Na₂VGeO₅ (space group P4/nmm, No. 129); PBE+U; formation energy from the elements: -2.3 eV per atom